Formula; Space group; Case; Theory; Remark; Result
CrV5; Cmmm; neutral vanadium antisite on the chromium site, 24-site supercell; PBEsol; -; N(E) within ~0.4 eV of E_F 1.450 states/eV per atom
D022 Al3Ti; -; zirconium dopant on an aluminum site (Zr(Al)) (site 1 of 2), 1 of 27 replaced; OFR2; -; N(E) within ~0.4 eV of E_F 0.476 states/eV per atom
Ga2SiSe; I-42d; -; HSE06; -; E_form -0.3 eV per atom
PtTi5; Cmmm; -; MS-B86bl; doubtful: it includes the strain energy of another functional's geometry; E_form -0.4 eV per atom
AgAl2MgSr; Imm2; -; HSE06; doubtful: it includes the strain energy of another functional's geometry; E_form -0.2 eV per atom
Zr2In3; P4/m; -; PET-OMat-S (machine-learned potential); -; incompressibility 84 GPa
AlCo2; I4/mcm; -; PBEsol; -; volume 12 Å^3/atom
ilmenite O3SnZn; -; germanium dopant on a zinc site (Ge(Zn)), 1 of 8 replaced; r²SCAN0; -; computed energy gap between occupied and unoccupied states 2.795 eV
AgCoF4; Cmmm; -; r²SCAN; "not the ground state; doubtful"; hole effective mass m_h* harmonically averaged over directions 2.157 m_e
CuAgP2Se2; Pmc21; -; r²SCAN; -; E_form -0.1 eV per atom
NdCuAl3; I4mm; -; PBEsol+U+SOC; -; net magnetic moment μ 0.6 μB per atom
CuF3Na; Pnma; (001) face, 5.4 Å thick layer; SOGGA; doubtful; workfunction 5.6 eV